{"formula": "brannerite-type ZnV2O6", "sg": "C2/m", "xc": "r2SCAN", "ion-clamped dielectric constant": 5.31, "wavenumber of the softest optical phonon [cm-1]": 74, "highest phonon frequency at Γ with the non-analytical term correction [cm-1]": 987, "maximum refractive index n over all polarization directions": 2.43, "maximum principal-axis Born charge Z* for V [e]": 6.49}
{"formula": "CsAlF4", "sg": "P-62m", "xc": "r2SCAN", "ion-clamped dielectric constant": 2.08, "lowest zone-center optical phonon frequency [cm-1]": 51, "highest phonon frequency at Γ with the non-analytical term correction [cm-1]": 730, "average frequency ω_avg of the polar lattice vibrations [cm-1]": 100}
{"formula": "NaTlCO₃", "sg": "C2/m, #12", "xc": "r2SCAN", "ion-clamped dielectric constant": 3.72}
{"formula": "La₄Ti₃O₁₂", "sg": "R3̄, #148", "xc": "r2SCAN", "ion-clamped dielectric constant": 5.50, "lowest zone-center optical phonon frequency [cm-1]": 86, "highest phonon frequency at Γ with the non-analytical term correction [cm-1]": 756, "average frequency ω_avg of the polar lattice vibrations [cm-1]": 131}
{"formula": "NaBeH₃", "sg": "Immm, #71", "xc": "HSE06", "ion-clamped dielectric constant": 2.58, "lowest zone-center optical phonon frequency [cm-1]": -277, "highest phonon frequency at Γ with the non-analytical term correction [cm-1]": 1866}
{"formula": "Rb₂NiP₂", "sg": "Cmcm, #63", "xc": "r2SCAN", "ion-clamped dielectric constant": 6.86}
{"formula": "NaIOF₂", "sg": "Cmc2₁, #36", "xc": "r2SCAN", "ion-clamped dielectric constant": 2.94, "lowest zone-center optical phonon frequency [cm-1]": 9, "highest phonon frequency at Γ with the non-analytical term correction [cm-1]": 724, "lowest IR-active phonon frequency [cm-1]": 78, "birefringence Δn at zero frequency": 1.72}
{"formula": "Na₂Ca(CO₃)₂", "sg": "R3̄, #148", "xc": "r2SCAN", "ion-clamped dielectric constant": 2.42, "wavenumber of the softest optical phonon [cm-1]": 95, "highest phonon frequency at Γ with the non-analytical term correction [cm-1]": 1562, "reciprocal effective permittivity for polarons (1/ε∞ − 1/ε0)": 0.268}
{"formula": "TlTaO2I2", "sg": "P4/mmm", "xc": "r2SCAN", "ion-clamped dielectric constant": 6.86}
{"formula": "ordered Na₀.₂₅Li₀.₇₅I", "sg": "R3̄m, #166", "xc": "r2SCAN", "ion-clamped dielectric constant": 3.68}
{"formula": "CsSrAsO₄", "sg": "Cmcm, #63", "xc": "r2SCAN", "ion-clamped dielectric constant": 2.91, "lowest zone-center optical phonon frequency [cm-1]": 19, "highest phonon frequency at Γ with the non-analytical term correction [cm-1]": 881}
{"formula": "RbAsF₆ (rubidium hexafluoroarsenate)", "sg": "R3̄, #148", "xc": "r2SCAN", "ion-clamped dielectric constant": 1.97, "lowest zone-center optical phonon frequency [cm-1]": 78, "highest phonon frequency at Γ with the non-analytical term correction [cm-1]": 716}
{"formula": "CsAgZrS3", "sg": "Cmcm", "xc": "r2SCAN", "ion-clamped dielectric constant": 6.57, "lowest zone-center optical phonon frequency [cm-1]": -94, "highest phonon frequency at Γ with the non-analytical term correction [cm-1]": 315}
{"formula": "TaO₂(OCN)", "sg": "Pc, #7", "xc": "r2SCAN", "ion-clamped dielectric constant": 3.83, "wavenumber of the softest optical phonon [cm-1]": 35, "highest phonon frequency at Γ with the non-analytical term correction [cm-1]": 2400, "total width of the hyperbolic bands [cm-1]": 701}
{"formula": "CsTiF₅", "sg": "P4/m, #83", "xc": "r2SCAN", "ion-clamped dielectric constant": 2.22, "lowest zone-center optical phonon frequency [cm-1]": 38, "highest phonon frequency at Γ with the non-analytical term correction [cm-1]": 730, "lowest IR-active phonon frequency [cm-1]": 71, "birefringence Δn at zero frequency": 2.62}
{"formula": "NaCdF₃", "sg": "R3c, #161", "xc": "r2SCAN", "ion-clamped dielectric constant": 2.19, "lowest zone-center optical phonon frequency [cm-1]": 120, "highest phonon frequency at Γ with the non-analytical term correction [cm-1]": 451}
{"formula": "LiRaCl₃", "sg": "R3̄c, #167", "xc": "r2SCAN", "ion-clamped dielectric constant": 3.12, "lowest zone-center optical phonon frequency [cm-1]": 13, "highest phonon frequency at Γ with the non-analytical term correction [cm-1]": 330, "average frequency ω_avg of the polar lattice vibrations [cm-1]": 73}
{"formula": "Na₅H(OH)₄", "sg": "C2, #5", "xc": "r2SCAN", "ion-clamped dielectric constant": 2.38, "lowest zone-center optical phonon frequency [cm-1]": 107, "highest phonon frequency at Γ with the non-analytical term correction [cm-1]": 3700, "average frequency ω_avg of the polar lattice vibrations [cm-1]": 206}
{"formula": "Tl(CN)₂", "sg": "I4₁/a, #88", "xc": "r2SCAN", "ion-clamped dielectric constant": 2.67, "lowest zone-center optical phonon frequency [cm-1]": 31, "highest phonon frequency at Γ with the non-analytical term correction [cm-1]": 2235}
{"formula": "TlSbF6", "sg": "R-3", "xc": "r2SCAN", "ion-clamped dielectric constant": 2.42, "lowest zone-center optical phonon frequency [cm-1]": 43, "highest phonon frequency at Γ with the non-analytical term correction [cm-1]": 671}
{"formula": "MgBeBr₄", "sg": "C2/m, #12", "xc": "r2SCAN", "ion-clamped dielectric constant": 3.20}
{"formula": "SrBi2Te4", "sg": "R-3m", "xc": "r2SCAN", "ion-clamped dielectric constant": 13.68}
{"formula": "Rb₂AgVSe₄", "sg": "Fddd, #70", "xc": "r2SCAN", "ion-clamped dielectric constant": 4.99}
{"formula": "Sc₂Mo₃O₁₂ (scandium molybdate)", "sg": "Ia3̄d, #230", "xc": "r2SCAN", "ion-clamped dielectric constant": 3.33, "wavenumber of the softest optical phonon [cm-1]": 37, "highest phonon frequency at Γ with the non-analytical term correction [cm-1]": 981, "maximum refractive index n over all polarization directions": 1.83, "maximum principal-axis Born charge Z* for Sc [e]": 6.32}
{"formula": "Tl₂Te₂Se", "sg": "Pnma, #62", "xc": "r2SCAN", "ion-clamped dielectric constant": 13.50, "lowest zone-center optical phonon frequency [cm-1]": -18, "highest phonon frequency at Γ with the non-analytical term correction [cm-1]": 182}
{"formula": "KTlCl₂", "sg": "P4/mmm, #123", "xc": "r2SCAN", "ion-clamped dielectric constant": 3.60}
{"formula": "CoTaO₄", "sg": "P2/c, #13", "xc": "r2SCAN", "ion-clamped dielectric constant": 7.25, "lowest zone-center optical phonon frequency [cm-1]": 109, "highest phonon frequency at Γ with the non-analytical term correction [cm-1]": 822}
{"formula": "CsClF2", "sg": "R-3m", "xc": "HSE06", "ion-clamped dielectric constant": 2.36, "lowest zone-center optical phonon frequency [cm-1]": 66, "highest phonon frequency at Γ with the non-analytical term correction [cm-1]": 601}
{"formula": "CsAlS₂", "sg": "C2/c, #15", "xc": "r2SCAN", "ion-clamped dielectric constant": 3.36}
{"formula": "Tl2InGaTe4", "sg": "I-42m", "xc": "r2SCAN", "ion-clamped dielectric constant": 11.44}
{"formula": "AgSbP2Se6", "sg": "R-3", "xc": "r2SCAN", "ion-clamped dielectric constant": 8.67, "lowest zone-center optical phonon frequency [cm-1]": 15, "highest phonon frequency at Γ with the non-analytical term correction [cm-1]": 459}
{"formula": "TaO₂F (tantalum dioxyfluoride)", "sg": "P4/mmm, #123", "xc": "HSE06", "ion-clamped dielectric constant": 3.84, "lowest zone-center optical phonon frequency [cm-1]": -144, "highest phonon frequency at Γ with the non-analytical term correction [cm-1]": 952}